First-principles data

DFT (r2SCAN) run on YRh3P (space group I4mm) finished: ρ = 8.71 g cm⁻³, decomposition energy ΔEd (compound minus competing phases) = 15 meV/atom, energy of cohesion = 5.74 eV per atom, DOS(EF) = 0.42 per eV per atom
DFT (r2SCAN) run on PtInGe (space group Cmce) finished: ρ = 11.13 g cm⁻³, decomposition energy ΔEd (compound minus competing phases) = 67 meV/atom, energy of cohesion = 4.39 eV per atom, DOS(EF) = 0.26 per eV per atom